| Compound | Case | Functional | Remark | Result |
|---|---|---|---|---|
| NH3-mediated Si–O bond scission in the SiO2 model cluster Si(OSiH3)2F-OSiH3 in water | 3 further explicit waters, etchant at 1 mol/L, an alternative to the lowest path found, associative path | LC-ωPBE-D3(BJ)/SMD//B3LYP-D4 | this method missed its lab check; the vibrations don't confirm a saddle | Gibbs energy of activation at 25 °C taken as the largest increase from the reactants or any preceding minimum 73.7 kJ mol⁻¹ |
| the aqueous cleavage of the Si-H bond of Si(SiH3)(PH2)(OH)-H (a cluster model of silicon with phosphorus) by HF2⁻ | 3 further explicit waters, etchant at 1 mol/L, associative path | PBE0-D3(BJ)/SMD//B3LYP-D4 | this method missed its lab check | Gibbs energy of activation at 25 °C taken as the largest increase from the reactants or any preceding minimum 56.3 kJ mol⁻¹; decadic logarithm of the Eyring–Polanyi rate per bond in s⁻¹ at 25 °C with etchant at 1 mol dm⁻³ 2.9 |
| Si–O bond cleavage in Si(OH)3-OHf(OH)3 (hafnium silicate cluster model) by OH⁻ in aqueous solution | 3 further explicit waters, etchant at 1 mol/L, an alternative to the lowest path found, associative path | ωB97M-V/C-PCM//B3LYP-D4 | this method missed its lab check; the metal has fewer neighbors than in many solids, so may react far more easily than its film; the metal may hold too few waters; forms with a further bridge, which can be much lower, were left out | Gibbs energy of activation at 25 °C taken as the largest increase from the reactants or any preceding minimum 80.5 kJ mol⁻¹ |
| the aqueous cleavage of the Si-O bond of SiF3-OSi(CH3)3 (a cluster model of a silylated oxide or low-k film) by water | 3 further explicit waters, in pure water, associative path | ωB97M-V/SMD//B3LYP-D4 | this method missed its lab check; a lower path may exist | Gibbs energy of activation at 25 °C taken as the largest increase from the reactants or any preceding minimum 65.3 kJ mol⁻¹; log10 of the per-bond transition state theory rate in s⁻¹ at 25 °C in pure H2O 1.4 |
| Si–N bond cleavage in the silicon nitride cluster model Si(NH2)3-NH2 by HF with acetic acid in aqueous solution | 3 further explicit waters, etchant at 1 mol/L, its parts already together, an alternative to the lowest path found, associative path | ωB97M-V/SMD//B3LYP-D4 | this method missed its lab check; ωB97M-V's Si-N barriers are far below those from measured etch rates | Gibbs energy of activation at 25 °C taken as the largest increase from the reactants or any preceding minimum 39.4 kJ mol⁻¹ |
| aqueous-phase oxidation of GeH2(SiH3)-SiH3 (a cluster representing SiGe) at the Ge-Si bond by the HO2⁻ ion | 3 further explicit waters, etchant at 1 mol/L, multistep oxidation | PBE0-D3(BJ)/SMD//B3LYP-D4 | this method missed its lab check; ωB97M-V's barriers for Ge and SiGe are far above those from measured etch rates | Gibbs energy of activation at 25 °C taken as the largest increase from the reactants or any preceding minimum 37.2 kJ mol⁻¹; decadic logarithm of the Eyring–Polanyi rate per bond in s⁻¹ at 25 °C with etchant at 1 mol dm⁻³ 6.3 |
| the aqueous cleavage of the Hf-O bond of Hf(OH)3-OHf(OH)3 (a cluster model of HfO2) by NH2OH (by its O) | 3 further explicit waters, etchant at 1 mol/L, an alternative to the lowest path found, a path on which the metal first binds the new group | LC-ωPBE-D3(BJ)/SMD//B3LYP-D4 | this method missed its lab check; the metal has fewer neighbors than in many solids, so may react far more easily than its film; the metal may hold too few waters; ωB97M-V's barriers on metals are below measured ones; forms with a further bridge, which can be much lower, were left out | Gibbs energy of activation at 25 °C taken as the largest increase from the reactants or any preceding minimum 74.8 kJ mol⁻¹ |
| SiGe cluster model Si(GeH3)(OH)2-H undergoing Si-H oxidation by H2O2 in water | 3 further explicit waters, etchant at 1 mol/L, multistep oxidation | PBE0-D3(BJ)/SMD//B3LYP-D4 | this method missed its lab check | Gibbs energy of activation at 25 °C taken as the largest increase from the reactants or any preceding minimum 101.4 kJ mol⁻¹; decadic logarithm of the Eyring–Polanyi rate per bond in s⁻¹ at 25 °C with etchant at 1 mol dm⁻³ -5.0 |
| aqueous cleavage of the In-O bond of In(OH)2(H2O)-OZn(OH)(H2O)2 (a cluster model of an oxide of In, Ga, Zn or Sn, such as IGZO or ITO) by HF2⁻ | 3 further explicit waters, etchant at 1 mol/L, a path on which the metal first binds the new group | LC-ωPBE-D3(BJ)/SMD//B3LYP-D4 | this method missed its lab check; the metal has fewer neighbors than in many solids, so may react far more easily than its film; the metal may hold too few waters; ωB97M-V's barriers on metals are below measured ones; forms with a further bridge, which can be much lower, were left out | Gibbs energy of activation at 25 °C taken as the largest increase from the reactants or any preceding minimum 30.0 kJ mol⁻¹; decadic logarithm of the Eyring–Polanyi rate per bond in s⁻¹ at 25 °C with etchant at 1 mol dm⁻³ 7.5 |
| aqueous-phase peroxyacetic acid oxidation of the Si-H bond in a Si(GeH3)(SiH3)(OH)-H cluster representing SiGe | 3 further explicit waters, etchant at 1 mol/L, multistep oxidation | r2SCAN-D4/SMD//B3LYP-D4 | this method missed its lab check | Gibbs energy of activation at 25 °C taken as the largest increase from the reactants or any preceding minimum 61.7 kJ mol⁻¹; decadic logarithm of the Eyring–Polanyi rate per bond in s⁻¹ at 25 °C with etchant at 1 mol dm⁻³ 2.0 |
| Si–N bond cleavage by HF together with H3O⁺ in the silicon nitride cluster model Si(NHSiH3)2(NH2)-NH2 in aqueous solution | 3 further explicit waters, etchant at 1 mol/L, its parts already together, associative path | DLPNO-CCSD(T)/CBS//B3LYP-D4 plus ωB97M-V/SMD solvation | this method missed its lab check; rough, as its top isn't a saddle; ωB97M-V's Si-N barriers are far below those from measured etch rates | Gibbs energy of activation at 25 °C taken as the largest increase from the reactants or any preceding minimum 38.2 kJ mol⁻¹; log10 of the reaction rate per bond in 1/s from the Eyring equation at 25 °C with the preassociated etchant complex at 1 M 6.1 |
| Si-Si bond oxidation by HOCl in water (silicon cluster model SiH2(SiH3)-SiH3) | 3 further explicit waters, etchant at 1 mol/L, one-step oxidation | r2SCAN-D4/SMD//B3LYP-D4 | this method missed its lab check | Gibbs energy of activation at 25 °C taken as the largest increase from the reactants or any preceding minimum 70.7 kJ mol⁻¹; decadic logarithm of the Eyring–Polanyi rate per bond in s⁻¹ at 25 °C with etchant at 1 mol dm⁻³ 0.4 |